We ran r²SCAN+rVV10 on tetragonal (P42/nmc) HfO2 with Y on 6.25% of the cation sites and compensating vacancies on 1.56% of the O sites (clamped to the polar phase's (111) plane at +3% biaxial strain, in its own lowest orientation, one quasi-random Hf30Y2O63 cell) (remark: the tetragonal cell is distorted, and is tetragonal only on average) and found that its average Born effective charge of Y is 3.93 e, its average Born effective charge of Hf is 5.14 e and its average Born effective charge of O is -2.57 e.
When monoclinic (P21/c) Hf0.5Zr0.5O2 with Y on 6.25% of the cation sites and compensating vacancies on 1.56% of the O sites (clamped to the polar phase's (001) plane at -3% biaxial strain, in its own lowest orientation, one quasi-random Hf15Zr15Y2O63 cell) is calculated with r²SCAN+rVV10, the average Born effective charge of Y is 3.93 e, the average Born effective charge of Hf is 5.15 e, the average Born effective charge of Zr is 5.24 e and the average Born effective charge of O is -2.60 e.
When ZrO2 in the tetragonal P42/nmc structure with Y replacing 6.25% of the cations, charge-balanced by vacancies on 1.56% of the O sites (coherent with the (111) plane of the polar phase at -1% biaxial strain, in its own most stable orientation, one SQS supercell (Zr30Y2O63)) is calculated with r²SCAN+rVV10, the average Born effective charge of Y is 4.00 e, the average Born effective charge of Zr is 5.43 e and the average Born effective charge of O is -2.71 e.